1. Se4Sn3 (space group C2/m): HSE06 theoretical band gap 0.00 eV
2. Mo5NbTi(1 0 0) surface (space group Fmm2), 7.9 Å thick: HSE06 (remark: doubtful: it includes the strain energy of another functional's geometry) surface energy σ 3.23 J m⁻²
3. ordered In0.5Al0.5Se0.25S0.75 (space group Cm): HSE06 (remark: doubtful: it includes the strain energy of another functional's geometry) ΔE_f -0.86 eV per atom
4. orthorhombic strontium stannate (space group Pnma), phosphorus atom occupying an oxygen lattice site (5-fold site), site fraction 1/24: r²SCAN ΔE_sub 7.30 eV
5. C5MoTa2Zr2(0 1 0) surface (space group Imm2), 6.8 Å thick: PBEsol work function φ 3.51 eV
6. wurtzite magnesium telluride (space group P63mc), iron atom occupying a magnesium lattice site, site fraction 1/24: r²SCAN a 4.567 Å, unit-cell edge length c 7.443 Å, average of the 4 shortest interatomic distances from the doping site 2.682 Å, relative variation of the volume per atom -0.597 %
7. Pd6Ga8Al (space group R-3), neutral Ga vacancy (6-fold site), 30-atom cell: PBEsol electronic density of states near the Fermi level (within about 0.4 eV) 0.278 states/eV per atom
8. GaMg2Ru(10-10) surface (space group P63/mmc), 3.7 Å thick: r²SCAN surface energy σ 1.27 J m⁻²
9. CdHgO2 (space group Pmmn): rev-vdW-DF2 reflectance at 589 nm 29.81 %, n(589 nm) 2.855, k at 589 nm 1.187, n(193 nm) 1.431, k at 193 nm 1.215
10. MoSi4Ta7 (space group Immm), dopants on nearby sites: r²SCAN closest separation of the Mo atom pair 2.807 Å
11. K2Li2PbO4 (space group C2/m), neutral F interstitial, 27-atom cell: LDA total magnetic moment per cell 1 μ_B, maximum site-projected spin moment 0.514 μ_B
12. Ga2Mn2Si, (0001) film, film thickness ~10 Å, plane indexed on the ordered lattice, In replacing the outermost Ga atoms: PBEsol+DMFT largest lasting magnetic moment of any d shell in the paramagnetic regime 2.102 μ_B, largest instantaneous d-shell magnetic moment 2.672 μ_B
13. Bi2RhY (space group C2/m), gold atom occupying a rhodium lattice site, site fraction 1/8: PET-OMat-S (machine-learned potential) ΔE_sub 0.38 eV
14. Mo3NiRu2(11-20) surface (space group P-6m2), 4.1 Å thick: HSE06 (remark: doubtful) electronic density of states near the Fermi level (within about 0.2 eV) 0.574 states/eV per atom
15. AuPd5(0 1 0) surface (space group C2/m), 8.3 Å thick: HSE12s (remark: doubtful) electronic density of states near the Fermi level (within about 0.2 eV) 1.016 states/eV per atom
16. GdInO3 (gadolinium indate) (space group Pnma), neutral indium-on-gadolinium antisite, supercell size: 40 atoms: r²SCAN total magnetic moment per cell 49 μ_B, maximum site-projected spin moment 6.757 μ_B